Calculated properties

Q: What does ωB97X-D3(BJ) give for gaseous triazole⁺ (doublet, cation of: 1,2,4-triazole)?
A: The highest Hirshfeld spin population on one N atom that bears no H is 0.34 and the Hirshfeld group spin population ρ_spin(NH) is 0.11.

Q: What does transition-state theory on rev-vdW-DF2//r²SCAN+rVV10 give for the reaction [C4H9S]* + Ru(tmm)(CO)3 → [C4H9S]Ru(tmm)(CO)2* + CO (Ru(tmm)(CO)3 = tricarbonyl(trimethylenemethane)ruthenium) at a full inhibitor layer of butanethiol (bound by BuSH + OH* → C4H9S* + H2O; 5.2 per nm²) on amorphous InGaZnO4 surface bearing 6.9 OH groups per nm² (1.16 nm² cell, gas at 10 Pa) (remark: not checked against measurements; a higher saddle may lie on the way; from a constrained structure, not a true saddle; one patch of a glass that a learned potential made; the slab has a lower form; with estimated vibrations)?
A: The log10(r_net / s⁻¹) per site at 150 °C, competing reactions neglected is -32.2, the log10(r_net / s⁻¹) per site at 250 °C, competing reactions neglected is -26.1 and the log10(r_net / s⁻¹) per site at 350 °C, competing reactions neglected is -22.0.

Q: What does PBEsol ΔSCF on r²SCAN+rVV10 geometries give for a Cl atom (bonded to Ta; accepting an H bond from N; one of 5 alike) of intact adsorbed TaCl5 on a-Si3N4 with 4.3 NH2/nm² and 4.3 NH/nm² (coverage 0.86 per nm²) (remark: not checked against measurements; one small patch, and a learned potential made the glass; the surface is metastable, as it has a lower form; a bond of the surface opens)?
A: The Cl 2p3/2 XPS peak shift on the binding-energy scale (zero at Cl bonded to Ta in gas-phase TaCl5, with its heavy neighbor 2.32 Å away) is -2.97 eV.

Q: What does DFT-HSE06 give for Ni at a substitutional site in diamond cubic Si (charge -2, spin 1, about C3v symmetry, nucleus: Si with 4 Si at 2.36 Å, 5.9 Å from the atom with the most spin, mean of 6 alike) (remark: the isotropic part lacks core polarization)?
A: The eigenvalue of A(²⁹Si) closest to zero is -10.7 MHz, the median-magnitude eigenvalue of A(²⁹Si) is -10.9 MHz and the largest-magnitude principal value of the ²⁹Si hyperfine tensor is -14.9 MHz.